DFT results

With r²SCAN+rVV10, we obtain for bismuth chromium selenide (Bi₃CrSe₆) (P2₁/m, no. 11) a volume per atom of 27 A^3/atom. With r2SCAN, we obtain for calcium nickel arsenide (CaNi₂As₂) (P3̄m1, no. 164) a volume per atom of 18 A^3/atom. Calculations on Sr2Hg(BO3)2 (C2/m) with r2SCAN yield a volume per atom of 13 A^3/atom. With r2SCAN, we obtain for neodymium ruthenium germanide (NdRu₂Ge₂) (I4/mmm, no. 139) a volume per atom of 18 A^3/atom. With r²SCAN+rVV10, we obtain for C₁₇H₁₅N₃S₂ (P1̄, no. 2) a volume per atom of 10 A^3/atom. Calculations on ZrNiRuZn intermetallic (Pmmm, no. 47) with r2SCAN yield a volume per atom of 14 A^3/atom. With r2SCAN, we obtain for La₂PdPt₄Al₃ intermetallic (P4̄m2, no. 115) a volume per atom of 19 A^3/atom. Calculations on C₁₄H₁₃CuN₂O₆P (P1̄, no. 2) with r²SCAN+rVV10 yield a volume per atom of 9 A^3/atom. Calculations on TiRhAu₂ intermetallic (P4/nmm, no. 129) with r2SCAN yield a volume per atom of 16 A^3/atom. With r²SCAN+U+rVV10, we obtain for Tutton salt Tl₂Mn(SO₄)₂·6H₂O a volume per atom of 11 A^3/atom. With r2SCAN, we obtain for Li₄Hg₄In₃ intermetallic (P2/m, no. 10) a volume per atom of 21 A^3/atom. Calculations on La₂MgCo intermetallic (C2/m, no. 12) with r2SCAN yield a volume per atom of 28 A^3/atom. With r²SCAN+rVV10, we obtain for magnesium plutonium iodide (MgPuI₄) (P2/m, no. 10) a volume per atom of 38 A^3/atom. Calculations on KLiSn intermetallic (I4/mmm, no. 139) with r2SCAN yield a volume per atom of 33 A^3/atom. With r2SCAN, we obtain for lithium barium manganese hydride (LiBaMnH₆) (P6̄m2, no. 187) a volume per atom of 11 A^3/atom. Calculations on Y3Ir4Ge13 (Pm-3n) with r2SCAN yield a volume per atom of 18 A^3/atom.